When sulfur interfacial diffusion at the coincidence-lattice interface of Cu(111) against Ru(0001) (13:12 coincidence cell, rotation angle 16.1°, Ru strained by -2.7% and -2.7%) is calculated with RPBE (remark: the same calculation in r2SCAN missed its lab check; an idealized interface), the Q = E_f + Em along [-101] (E_f = 0 if no defect must form) is 1.26 eV, the Q = E_f + Em along [1-21] (E_f = 0 if no defect must form) is 1.26 eV, the activation energy in the easiest direction minus the bulk value is -0.02 eV and the Qgb,min − Q_bulk + E_seg is -0.67 eV.
When a surface O atom (bonded to H and 3 Al; 0.1 Å below the adsorbate-free surface's top heavy atom) beside the adsorbed product of the step H2 → H* + H* (H2 dissociates at a bond to H) on bare, unpassivated (0001) surface of the α polymorph of Al2O3 (θ = 0.73 nm⁻²) is calculated with r²SCAN ΔSCF on r²SCAN+rVV10 geometries (remark: the product may have lower forms), the O 1s core-level binding energy (CLBE, from the surface's pre-adsorption vacuum level, aligned to one measured peak) is 537.83 eV, the O 1s chemical shift referenced to the substrate's own O 1s line is 2.50 eV, the initial-state component of the O 1s binding energy shift with respect to the substrate line is 1.69 eV and the final-state (screening) contribution to the O 1s binding energy shift from the substrate line is 0.81 eV.
When the product complex of the gas-phase silylation TaH3Cp2 + SiH4 → TaH3(SiH3)Cp + CpH (spin multiplicity 1) is calculated with PBE0-D3(BJ)//ωB97X-D3(BJ) (remark: not checked against measurements), the ΔH(298 K) relative to separated reactants is 42.9 kJ mol⁻¹.
We ran GGA-PBEsol on one adsorbed Co atom on a (111)-oriented Rh substrate compressed by 3% along both in-plane directions (remark: not checked against measurements) and found that its hopping barrier along the easiest diffusion direction is 0.140 eV.
When the etch step HF(g) → F (on 1 Ga) + H (on 1 As) (HF splitting its H-F bond, starting over Ga and As) on bare (110) surface of In0.5Ga0.5As (1.46 nm² surface cell) is calculated with r²SCAN+rVV10 (remark: the alloy is an ordered stand-in), the change in outward dipole moment per cell from the initial surface to the transition state is -0.06 e Å and the outward supercell dipole with surface-bound products minus that of the starting surface is -0.16 e Å.
We ran HSE06 on r²SCAN geometries on interstitial Mo in a-C:H (36 at.% H) (charge q = 0, average of all cells) (remark: not checked against measurements; the glass is a bond-switching model; an electronic state is unsure; may be too low, as a lower state was found) and found that its diffusion barrier for 10 Å of travel starting at the global-minimum site is 3.96 eV.
When Cd on Ga's site in luzonite Ga3AlAs4 (P-43m) (an ordered alloy, with the pure elements as reservoirs) is calculated with HSE (remark: not checked against measurements), the formation energy with the Fermi level at midgap is 0.93 eV, the defect charge state q (EF at midgap) is -1 e and the E_form at the VBM (q = -1) is 1.76 eV.
When a C atom (in a molecule with no bond to the surface; bonded to 3 H and C) of intact adsorbed Si(nPr)Cl3 on Cu(111) (clean surface) (θ = 1.14 nm⁻²) is calculated with r²SCAN ΔSCF on r²SCAN+rVV10 geometries (remark: not checked against measurements; at best metastable, as a reacted form is lower), the core-level C 1s binding-energy shift (relative to C bonded to 3 H and C in gaseous Si(nPr)Cl3, after adding the adsorbate-free surface's work function) is -1.42 eV, the initial-state part of the C 1s shift (relative to C bonded to 3 H and C in gaseous Si(nPr)Cl3, after adding the adsorbate-free surface's work function) is 0.41 eV and the final-state (screening) part of the C 1s shift (relative to C bonded to 3 H and C in gaseous Si(nPr)Cl3, after adding the adsorbate-free surface's work function) is -1.83 eV.
We ran ωB97X-D3(BJ) on the reactant complex of the gas-phase abstraction Cu(Me-amd) + NH2 → Cu(CH3NC(CH3)NCH2) + NH3 (doublet; Me-amd: N,N'-dimethylacetamidinate) and found that its r(C–H) of the scissile bond is 1.10 Å, its Mayer bond order (MBO) of the C–H bond cleaved during the reaction is 0.97, its N-H bond distance (bond that forms during the reaction) is 4.44 Å and its MBO(N–H) for the bond formed during the reaction is 0.00.
We ran PBEsol ΔSCF on r²SCAN+rVV10 geometries on an O atom (bonded to C and Si, and to Ti of the surface; one of 2 alike) of intact adsorbed Si(OEt)4 on clean C54-TiSi2(001) (θ = 0.64 nm⁻²) (remark: its lab check passed, but had no case like this; the thin slab distorts; the surface is metastable, as it has a lower form) and found that its EB(O 1s) (EF = 0, calibrated to one experimental line) is 531.85 eV.
When a shorted capacitor of polar (Pca21) Hf0.5Zr0.5O2 (001) on Ti-ended TiN(111) and under Nb-ended NbN(111) (8 cation planes thick, ordered alloy, rock-salt TiN and rock-salt NbN strained to fit the film, abrupt single-domain model, polarization counted from cubic fluorite, polarized toward the top interface) is calculated with RPBE on r²SCAN+rVV10 geometries (remark: not checked against measurements; an electrode reconstructed; a band edge may be pinned at the Fermi level), the internal electric field along the film normal (positive along the polarization) is -2.6 MV/cm.
When an N atom (in C6H19AlN3; bonded to 2 C and Al; accepting an H bond from O) of reacted Al(NMe2)3 (turned into C6H19AlN3 (with H from the slab, on O)) on Si(100)-(2×1), with one OH and one H on each dimer, and every OH on the same side of the row (coverage 0.85 per nm²) is calculated with r²SCAN+rVV10 (remark: the surface is metastable, as it has a lower form; other products may be lower), the d_min(N–C) is 1.45 Å, the longest N–C bond length is 1.46 Å, the bonded N–Al distance is 1.83 Å, the H-bond distance as acceptor, measured to the H on the donor O is 1.87 Å and the height relative to the topmost heavy atom of the surface before adsorption is 1.8 Å.
We ran HSE06 ΔSCF on r²SCAN+rVV10 geometries on a W atom (bonded to 6 F, and to O of the surface) of intact adsorbed WF6 on bare monoclinic HfO2(001) (coverage 0.95 per nm²) (remark: its lab check passed, but had no case like this; the surface is metastable, as it has a lower form; its calibration, in a metal, may not carry over; at best metastable, as a reacted form is lower; a bond of the surface opens; less sure, as electrons probably drifted into a level that the hole pulls down; functionals disagree widely; less sure for a transition metal in a compound) and found that its W 4f7/2 core-level binding energy (CLBE, from the surface's pre-adsorption vacuum level, aligned to one measured peak) is 43.85 eV.
We ran r²SCAN on an In atom (bonded to 5 O; 3.69 Å from the defect) at an O vacancy holding one H (charge +1; as H on metal; the missing O was bonded to 4 Zn; nearest metals Zn at 1.9 Å, Zn at 2.0 Å, Zn at 2.1 Å, Zn at 2.1 Å and Zn at 3.5 Å) in amorphous In-Zn mixed oxide with a molar In-to-Zn ratio of 1:5 (remark: not checked against measurements; a learned potential made the glass; without the cell's charged background, about 0.2 eV higher per unit of positive charge; with the core hole its sign may differ) and found that its initial-state contribution to the In 1s binding energy shift from the average over In atoms in the defect-free film is 0.16 eV and its ΔEB(In 1s, initial state) with respect to the same site in the defect-free cell is 0.13 eV.
We ran HSE06 on r²SCAN geometries on a Ga atom (bonded to 4 O at 1.82 to 1.95 Å) in amorphous In-Ga-Zn-O (In:Ga:Zn = 1:3:6) (quenched sample no. 8, free of defects) (remark: such values missed their lab check; a learned potential made the glass) and found that its ⁷¹Ga C_Q is 20.7 MHz.
We ran BEEF-vdW on rev-vdW-DF2 geometries on an ordered monolayer of the phosphonic acid C4H11O3P (R-PO(OH)2 → RPO3H* + ½ H2, R = butyl) on bare β-Mo2N(001) (3.69 molecules per nm², 2 per cell) (remark: not checked against measurements; r2SCAN+rVV10's magnetism here may be an artefact) and found that its substrate workfunction (WF) before SAM deposition is 4.06 eV.